Within r2SCAN meta-GGA, In2O3 (Ia-3) doped with bismuth to 4.8×10²⁰ cm⁻³ (1.56% of the indium sites) (periodically repeated neutral dopants, site with 6 O neighbors and point symmetry -3, r2SCAN lattice constants of the pristine host, no SOC) (remark: not checked against measurements; another form is close in energy, and other methods may prefer it) is found to have a VBM shift upon doping, with host-core alignment of -0.013 eV, a band-unfolding weight of the VBM state of 99 % and a Bi-projected weight of the valence-band edge of 0.1 %.

InAs (F-43m) with P on 3.12% of the As sites (5.6×10²⁰ cm⁻³) (periodic array of neutral dopants, at the undoped r2SCAN+rVV10 lattice, no spin-orbit coupling) was studied in r2SCAN meta-GGA (remark: not checked against measurements), where its VBM shift upon doping, with host-core alignment equals -0.011 eV, its band-unfolding weight of the VBM state equals 100 %, its P-projected weight of the valence-band edge equals 1.9 %, its energy shift of the bottom of the conduction band on doping, with the cores of the host atoms lined up equals -0.001 eV, its CBM spectral weight equals 100 % and its projection of the CBM state onto P equals 1.5 %.

Within TASK on r²SCAN geometries, InAlP2 (space group P-4m2) in which Be replaces 3.12% of the In atoms (3.4×10²⁰ cm⁻³) (ordered alloy, neutral dopants in a periodic supercell, undoped r2SCAN lattice parameters, without SOC) (remark: not checked against measurements) is found to have a VBM shift upon doping, with host-core alignment of 0.032 eV, a band-unfolding weight of the VBM state of 98 %, a Be-projected weight of the valence-band edge of 0.3 %, an energy shift of the bottom of the conduction band on doping, with the cores of the host atoms lined up of 0.033 eV, a CBM spectral weight of 99 % and a projection of the CBM state onto Be of 0.5 %.

Within r2SCAN meta-GGA, GaN (space group P63mc) doped with 1.2×10²¹ cm⁻³ In (2.78% of the Ga sublattice) (neutral dopants in a periodic supercell, undoped r2SCAN lattice parameters, without SOC) (remark: not checked against measurements) is found to have a VBM shift upon doping, with host-core alignment of 0.019 eV, a band-unfolding weight of the VBM state of 97 %, an In-projected weight of the valence-band edge of 1.4 %, an energy shift of the bottom of the conduction band on doping, with the cores of the host atoms lined up of -0.033 eV, a CBM spectral weight of 100 % and a projection of the CBM state onto In of 2.6 %.

Within HSE06 on r²SCAN geometries, InN (space group P63mc) doped with 2.0×10²¹ cm⁻³ S (6.25% of the N sublattice) (neutral dopants in a periodic supercell, undoped r2SCAN lattice parameters, without SOC) (remark: not checked against measurements) is found to have a VBM shift upon doping, with host-core alignment of -0.098 eV, a band-unfolding weight of the VBM state of 93 %, a S-projected weight of the valence-band edge of 1.5 %, an energy shift of the bottom of the conduction band on doping, with the cores of the host atoms lined up of -0.184 eV, a CBM spectral weight of 96 % and a projection of the CBM state onto S of 1.7 %.

Within TASK on r²SCAN geometries, anatase TiO2 (I41/amd) with Si/(Si+Ti) = 3.12% (9.1×10²⁰ cm⁻³) (neutral dopants in a periodic supercell, undoped r2SCAN lattice parameters, without SOC) (remark: not checked against measurements) is found to have a VBM shift upon doping, with host-core alignment of 0.025 eV, a band-unfolding weight of the VBM state of 97 %, a Si-projected weight of the valence-band edge of 0.0 %, an energy shift of the bottom of the conduction band on doping, with the cores of the host atoms lined up of 0.046 eV, a CBM spectral weight of 95 % and a projection of the CBM state onto Si of 0.0 %.

Within r2SCAN meta-GGA, ZnO (P63mc) with Re on 2.78% of the Zn sites (1.2×10²¹ cm⁻³) (periodic array of neutral dopants, at the undoped r2SCAN lattice, site symmetry 1, no spin-orbit coupling) (remark: not checked against measurements; another form is close in energy, and other methods may prefer it) is found to have a VBM shift upon doping, with host-core alignment of -0.055 eV, a band-unfolding weight of the VBM state of 81 %, a Re-projected weight of the valence-band edge of 0.7 % and a difference in valence band edge energy between spin channels (minority minus majority) of 0.020 eV.

Within TASK on r²SCAN geometries, Ia-3 In2O3 containing 1.9×10²¹ I atoms/cm³ in place of 4.17% of the O atoms (neutral dopants in a periodic supercell, undoped r2SCAN lattice parameters, without SOC) (remark: not checked against measurements) is found to have a VBM shift upon doping, with host-core alignment of -0.071 eV, a band-unfolding weight of the VBM state of 80 %, an I-projected weight of the valence-band edge of 1.8 %, an energy shift of the bottom of the conduction band on doping, with the cores of the host atoms lined up of -0.072 eV, a CBM spectral weight of 91 % and a projection of the CBM state onto I of 2.6 %.

Within LAK on r²SCAN geometries, crystalline InGaZnO4 (R3m) containing 7.7×10²⁰ cm⁻³ of substitutional I on 1.56% of the O positions (separate Ga and Zn layers, neutral dopants (periodic supercell), site neighbored by 1 Ga and 3 Zn, pristine r2SCAN lattice, spin-orbit coupling excluded) (remark: not checked against measurements) is found to have a VBM shift upon doping, with host-core alignment of -0.011 eV, a band-unfolding weight of the VBM state of 63 %, an I-projected weight of the valence-band edge of 15 %, an energy shift of the bottom of the conduction band on doping, with the cores of the host atoms lined up of 0.016 eV, a CBM spectral weight of 97 % and a projection of the CBM state onto I of 0.7 %.

Ge-doped BP (F-43m, 6.25% of B sites substituted, 2.7×10²¹ cm⁻³) (neutral dopants in a periodic supercell, undoped r2SCAN lattice parameters, without SOC) was studied in TASK on r²SCAN geometries (remark: not checked against measurements), where its VBM shift upon doping, with host-core alignment equals -0.041 eV, its band-unfolding weight of the VBM state equals 97 %, its Ge-projected weight of the valence-band edge equals 4.1 %, its energy shift of the bottom of the conduction band on doping, with the cores of the host atoms lined up equals -0.248 eV, its CBM spectral weight equals 91 % and its projection of the CBM state onto Ge equals 8.6 %.

InSb (F-43m) at a substitutional Ge doping level of 4.5×10²⁰ cm⁻³ (In-site dopant fraction x = 3.12%) (periodic doping, neutral charge state, lattice vectors held at pristine r2SCAN+rVV10 values, SOC off) was studied in HSE06 on r²SCAN geometries (remark: not checked against measurements), where its VBM shift upon doping, with host-core alignment equals -0.033 eV, its band-unfolding weight of the VBM state equals 99 %, its Ge-projected weight of the valence-band edge equals 0.4 %, its energy shift of the bottom of the conduction band on doping, with the cores of the host atoms lined up equals -0.252 eV, its CBM spectral weight equals 78 % and its projection of the CBM state onto Ge equals 5.8 %.

Within LAK on r²SCAN geometries, CdTe (F-43m) at a substitutional Cu doping level of 9.0×10²⁰ cm⁻³ (Cd-site dopant fraction x = 6.25%) (periodic doping, neutral charge state, lattice vectors held at pristine r2SCAN+rVV10 values, SOC off) (remark: not checked against measurements) is found to have a VBM shift upon doping, with host-core alignment of 0.197 eV, a band-unfolding weight of the VBM state of 85 %, a Cu-projected weight of the valence-band edge of 17 %, an energy shift of the bottom of the conduction band on doping, with the cores of the host atoms lined up of 0.034 eV, a CBM spectral weight of 100 % and a projection of the CBM state onto Cu of 2.0 %.

Si-doped α-Ga2O3 (R-3c) with 6.25% of the Ga sites substituted (2.6×10²¹ cm⁻³) (neutral dopants in a periodic supercell, undoped r2SCAN lattice parameters, without SOC) was studied in TASK on r²SCAN geometries (remark: not checked against measurements), where its VBM shift upon doping, with host-core alignment equals -0.027 eV, its band-unfolding weight of the VBM state equals 91 %, its Si-projected weight of the valence-band edge equals 0.1 %, its energy shift of the bottom of the conduction band on doping, with the cores of the host atoms lined up equals -0.189 eV, its CBM spectral weight equals 99 % and its projection of the CBM state onto Si equals 1.8 %.

ZnSe (F-43m) with Br on 1.56% of the Se sites (3.4×10²⁰ cm⁻³) (periodic array of neutral dopants, at the undoped r2SCAN lattice, no spin-orbit coupling) was studied in r2SCAN meta-GGA (remark: not checked against measurements), where its VBM shift upon doping, with host-core alignment equals -0.025 eV, its band-unfolding weight of the VBM state equals 97 %, its Br-projected weight of the valence-band edge equals 0.3 %, its energy shift of the bottom of the conduction band on doping, with the cores of the host atoms lined up equals -0.040 eV, its CBM spectral weight equals 99 % and its projection of the CBM state onto Br equals 0.6 %.

SiGe (F-43m) at a substitutional S doping level of 3.7×10²⁰ cm⁻³ (Si-site dopant fraction x = 1.56%) (ordered alloy, periodic dopants (q = 0, site sym. -43m), undoped r2SCAN cell, w/o SOC) was studied in LAK on r²SCAN geometries (remark: not checked against measurements; another form is close in energy, and other methods may prefer it; its carriers are neither clearly free nor bound), where its VBM shift upon doping, with host-core alignment equals -0.046 eV, its band-unfolding weight of the VBM state equals 97 % and its S-projected weight of the valence-band edge equals 0.7 %.

Within r²SCAN on r²SCAN+rVV10 geometries, Si-substituted γ-InSe (R3m, 6.25% Si on the In site, 1.1×10²¹ cm⁻³) (bulk layered crystal, periodic neutral dopants, site beside 3 Se and 1 In (upper half of its layer, along z), undoped r2SCAN+rVV10 lattice, site symmetry 3m, no SOC) (remark: not checked against measurements; another form is close in energy, and other methods may prefer it) is found to have a VBM shift upon doping, with host-core alignment of -0.084 eV, a band-unfolding weight of the VBM state of 96 %, a Si-projected weight of the valence-band edge of 0.9 %, an energy shift of the bottom of the conduction band on doping, with the cores of the host atoms lined up of -0.339 eV, a CBM spectral weight of 67 % and a projection of the CBM state onto Si of 11 %.